Computed values

Crystal & Space group & Method & Remark & Energy of mixing from SrMg2Bi2 and SrMg2Sb2 in the I4/mmm structure [meV/atom] \\
\hline
orthorhombic SrMg$_2$BiSb & Cmcm & PET-OMAD-S (machine-learned potential) & doubtful: the cell and its end members may not have kept one structure & 2.343 \\